Simulation summary

## Re4S4Te3Se (space group R3m), +1% biaxial strain in the (0001) plane, other dimensions held
LDA results
density of states N(E) averaged over approximately E$_F$ ± 0.4 eV: 0.157 states/eV per atom
strain energy per atom: 2.545 meV per atom
mean in-plane normal stress in the tension-positive convention: 2.104 GPa

## WC-type zirconium monosulfide, +1% (10-10) biaxial strain
HSE06 results
remark: without LO-TO splitting
ω$_{max}$(Γ): 329 cm⁻¹

## Si$_2$Te$_3$ (disilicon tritelluride) (space group P-31m)
LDA results
single-crystal elastic constant C33: 36.81 GPa
single-crystal elastic constant C44: 7.56 GPa
highest Gamma-point phonon wavenumber of the calculated cell: 494.9 cm⁻¹
Poisson's ratio (Hill): 0.317

## RbNa$_2$CuO$_2$ (space group Pnnm)
MACE-MPA-0 (machine-learned potential) results
bulk modulus B: 35 GPa

## Zr2SSeTe2 (space group P3m1), -1% equibiaxial strain in (0001)
rVV10 results
remark: without LO-TO splitting
ω$_{max}$(Γ): 282 cm⁻¹

## CaZnGeSe$_4$ (space group I-4)
WC results
hole effective mass m$_h$* harmonically averaged over directions: 0.803 m0

## Hf$_3$Rh$_6$ZnGa$_2$ (space group Immm)
vdW-DF-C09 results
density of states N(E) averaged over approximately E$_F$ ± 0.4 eV: 0.548 states/eV per atom

## Al2GaInN3Sb (space group Pm, monoclinic)
PET-MAD-S 1.6 (machine-learned potential) results
average volume per atom: 16.9 Å³/atom

## Al$_5$InAs$_6$ (space group P-31m), uniaxial strain ε = -1% along [1-100]
SCAN results
density of states N(E) averaged over approximately E$_F$ ± 0.4 eV: 0.285 states/eV per atom

## Cd$_5$PbSSe$_5$ (space group R3), using the Cd$_5$HgSSe$_5$ cell parameters
PBEsol results
remark: doubtful: a control may not isolate what it is meant to, or may not be quite as described
lowest ω$_{opt}$(Γ) (< 0 if imaginary): 25.57 cm⁻¹

## 4H-zinc(II) sulfide, uniaxial strain ε = -2% along [11-20]
PBEsol results
computed band gap: 2.06 eV
measured: unstrained ZnS (4H, P63mc): band gap = 3.85 eV

## SrYAgSSe$_2$ (space group Cmcm)
PBEsol results
ε$_s$: 17.2

## Ba$_6$SrCa$_2$Zn$_3$ (space group Cmm2)
PBEsol results
remark: doubtful: it relaxed to a cell whose proportions differ from the given one's by over 8%
average volume per atom: 40.3 Å³/atom

## CoPt$_3$Si$_8$ (space group Cmmm)
r²SCAN results
heat of formation: -0.44 eV/atom

## rutile SnO2 (space group P42/mnm), -0.75% biaxial strain in the (100) plane
GW (G0W0 from PBEsol) results
computed band gap: 2.63 eV
measured: unstrained SnO2 (rutile, P42/mnm): band gap = 3.5 eV

## HfVF$_6$ (space group Fm-3m)
RPA@r2SCAN results
heat of formation: -3.51 eV/atom

## Hf$_2$Zr$_2$C (space group P4/mmm)
r²SCAN results
Drude plasma energy ħω_p averaged over directions: 3.627 eV
intraband plasma frequency ω$_p$ (E ∥ ab): 3.613 eV
free-carrier plasma energy in the c direction: 3.656 eV
directionally averaged resistivity–mean free path product: 12.43 10⁻¹⁶ Ω m²
resistivity–mean free path product in the basal plane: 12.77 10⁻¹⁶ Ω m²
c-axis resistivity–mean free path product: 11.79 10⁻¹⁶ Ω m²

## Cs3TlF4 (space group R3m)
r²SCAN results
remark: without LO-TO splitting
ω$_{max}$(Γ): 215 cm⁻¹

## LiYSn$_2$ (space group I4/mmm)
PET-OMat-S (machine-learned potential) results
G$_H$: 17.52 GPa
E$_{Hill}$: 47.04 GPa
single-crystal elastic constant C11: 71.23 GPa
single-crystal elastic constant C12: 32.81 GPa
single-crystal elastic constant C13: 36.37 GPa
single-crystal elastic constant C33: 101.5 GPa

## LiIBr2 (space group P63/mmc)
PBEsol results
heat of formation: -0.96 eV/atom

## Y$_2$Pt$_3$AuAl$_2$ (space group P3m1)
PET-OMat-S (machine-learned potential) results
average volume per atom: 19.3 Å³/atom

## ScPd2Zn3 (space group P6/mmm)
r²SCAN results
average volume per atom: 16.0 Å³/atom

## Al7PSb6 (space group I-4m2)
PBEsol+D3 results
remark: doubtful: it includes the strain energy of another functional's geometry
heat of formation: -0.15 eV/atom

## In$_8$P$_4$As$_3$Sb (space group P3m1)
r²SCAN results
lowest ω$_{opt}$(Γ) (< 0 if imaginary): 22.48 cm⁻¹

## AlInTe2 (space group Cm)
PBEsol results
crystallographic density D$_x$: 6.042 g/cm3
⟨d$_{NN}$⟩: 2.920 angstrom
mean bond length at the Al site for 6-fold coordination: 2.819 angstrom

## OsSi$_4$P$_4$ (space group P1), uniaxial strain ε = +3% along [010]
PBEsol results
remark: without LO-TO splitting
ω$_{max}$(Γ): 508 cm⁻¹

## InAlPSb (space group Pmm2)
PET-OMat-S (machine-learned potential) results
heat of formation: -0.23 eV/atom

## NbPd (space group Pmma)
rev-vdW-DF2 results
heat of formation: -0.28 eV/atom

## ZrIn$_2$Al (space group I4/mmm)
PBEsol results
Debye characteristic temperature from elastic data: 365.5 K

## LaYO3 (space group P-3m1), at 7.5 GPa
revM06 results
computed lowest direct bandgap: 7.262 eV

## SrCa$_2$PbSe$_4$ (space group P2/m)
AM05 results
average volume per atom: 27.6 Å³/atom

## Hf$_3$Nb$_5$Ru$_4$ (space group I4/mmm)
PBEsol results
average volume per atom: 16.9 Å³/atom